Computed values

Q: What does DFT-r2SCAN give for a neutral Ru-on-W antisite defect (next to 4 Pt, 4 Ru and 4 W) in W₃Ru₃Pt₂ (Pmmm) (supercell size: 32 atoms)?
A: The average outward breathing displacement of the defect's nearest neighbours is -0.014 Å and the maximum atomic displacement in the host lattice is 0.033 Å.

Task: estimate the HSE06+D3 result for a neutral Se-on-Te antisite (site 3 of 5) in Sb4SeTe5 (Cm) (30-atom cell).
Answer: average outward breathing displacement of the defect's nearest neighbours -0.081 Å and maximum atomic displacement in the host lattice 0.097 Å

Q: What does DFT-r2SCAN give for a neutral Mg-on-Mn antisite defect in MgMnC₂O₆ (R3̄) (supercell size: 40 atoms)?
A: The average outward breathing displacement of the defect's nearest neighbours is -0.059 Å and the maximum atomic displacement in the host lattice is 0.063 Å.

Q: What does DFT-r2SCAN give for a neutral Ga-on-Ti antisite defect (site 1 of 2) in Ti₆GaSi (P6̄m2) (supercell size: 24 atoms)?
A: The average outward breathing displacement of the defect's nearest neighbours is -0.016 Å and the maximum atomic displacement in the host lattice is 0.147 Å.